DFT results

RuI3 in P-31m, Co substituting for Ru, 1 in 6 by r2SCAN+rVV10 → density of states within about 0.4 eV of the Fermi level 0.682 states/eV per atom, spin polarisation near the Fermi level -56.81 %, net spin moment of the cell 4.986 μB, largest spin moment on one atom 0.656 μB
tetragonal La9AlSn2 in P4/mmm, No. 123, In substituting for Sn, on 1 of 4 sublattice sites by DFT (PBEsol) → density of states within about 0.4 eV of the Fermi level 1.173 states/eV per atom
orthorhombic Tl2Fe3S4 in Ibam, No. 72 by DFT (PBEsol) → density of states within about 0.4 eV of the Fermi level 0.713 states/eV per atom
tetragonal La2Pt4GaAl3 in P-4m2, No. 115 by optB86b-vdW → density of states within about 0.4 eV of the Fermi level 0.699 states/eV per atom
hexagonal Hf4ZnN3 in P63/mmc, No. 194 by BEEF-vdW → density of states within about 0.4 eV of the Fermi level 0.350 states/eV per atom
orthorhombic Cu3InO6 in Cmmm, No. 65, Zn substituting for Cu (4-fold site), on 1 of 9 sublattice sites by DFT (PBEsol) → density of states within about 0.4 eV of the Fermi level 0.607 states/eV per atom, spin polarisation near the Fermi level 0.00 %, net spin moment of the cell 1.251 μB, largest spin moment on one atom 0.174 μB
Pt8LiCu23 in P4/mmm by DFT (PBEsol) → density of states within about 0.4 eV of the Fermi level 0.480 states/eV per atom
trigonal LaCuGa in P31m, No. 157, neutral Cu monovacancy (next to 3 Ga and 6 La), 27-atom host supercell by hybrid DFT (HSE06) → density of states within about 0.4 eV of the Fermi level 0.492 states/eV per atom